First-principles data

We ran PBE on a thin film exposing the (311) face of AuGe2 (about 8 Å thick, with Sn for the outermost Ge) and found that its DOS near EF (about ±0.2 eV) is 0.401 states/eV per atom.
We ran PBE on the (10-10) surface of sudburyite (PdSb) [P63/mmc] (3.5 Å film) and found that its DOS near EF (about ±0.2 eV) is 0.793 states/eV per atom.
We ran PBE on the Be2Co4GaGe(11-20) surface [R-3m] (5.8 Å film) and found that its DOS near EF (about ±0.2 eV) is 0.888 states/eV per atom.
When the HfWO4(010) surface [Pmmm] (3.4 Å film) is calculated with WC, the DOS near EF (about ±0.2 eV) is 0.513 states/eV per atom.
When δ′-NbN [P63/mmc] is calculated with PBE, the DOS near EF (about ±0.2 eV) is 0.202 states/eV per atom and the Fermi velocity averaged over the Fermi surface is 4.674 10⁵ m/s.
We ran rev-vdW-DF2 on a two-dimensional (2D) nanosheet of 1T-titanium diselenide (1 layer) and found that its DOS near EF (about ±0.2 eV) is 0.333 states/eV per atom.
We ran r2SCAN on the (0001) surface plane of silver (Ag) [R-3m] (21.8 Å film) and found that its DOS near EF (about ±0.2 eV) is 0.288 states/eV per atom.
We ran PBEsol on the CdSnSb2(11-20) surface [P3m1] (6.9 Å film) and found that its DOS near EF (about ±0.2 eV) is 0.672 states/eV per atom.
We ran LDA on a thin film exposing the (001) face of CoFe (about 8 Å thick ({110} on the underlying cubic axes), with Ru for the outermost Fe) and found that its DOS near EF (about ±0.2 eV) is 1.760 states/eV per atom, its spin polarization near the Fermi level is -33.23 % and its largest on-site spin moment is 1.596 μ_B.
We ran PBEsol on the ZrCuSiAs(100) surface [P4/nmm] (3.6 Å film) and found that its DOS near EF (about ±0.2 eV) is 0.663 states/eV per atom.
When the IrCuAl4(100) surface [I422] (12.2 Å film) is calculated with PBE, the DOS near EF (about ±0.2 eV) is 0.406 states/eV per atom.
We ran PBEsol on indium (In) [Im-3m] and found that its DOS near EF (about ±0.2 eV) is 0.471 states/eV per atom and its Fermi velocity averaged over the Fermi surface is 14.63 10⁵ m/s.
When a thin film exposing the (10-10) face of zirconium nitride (ZrN) (about 8 Å thick, with Hf for the outermost Zr) is calculated with vdW-DF-C09, the DOS near EF (about ±0.2 eV) is 0.361 states/eV per atom.
When the Ti2CuAl(110) surface [Pmmm] (9.2 Å film) is calculated with rev-vdW-DF2, the DOS near EF (about ±0.2 eV) is 1.129 states/eV per atom.
When a two-dimensional (2D) nanosheet of FeCoTe2 [P-4m2] (1 layer) is calculated with LDA (remark: doubtful), the DOS near EF (about ±0.2 eV) is 0.668 states/eV per atom.
We ran LDA on the tetragonal lanthanum dicarbide(110) surface (5.6 Å film) and found that its DOS near EF (about ±0.2 eV) is 0.334 states/eV per atom.